formation of the IrH⁺/PF$_3$⁻ ion pair in electron collisions with free IrH(PF$_3$) molecules by CCSD(T)//ωB97X-D3(BJ) (remark: not checked against measurements; includes a large, rough spin-orbit shift) → thermodynamic threshold (T = 0 K) 11.62 eV